{"formula": "Ni2BeSi2", "sg": "P4/mmm", "xc": "r²SCAN", "magnetic moment [μB/atom]": 0.00}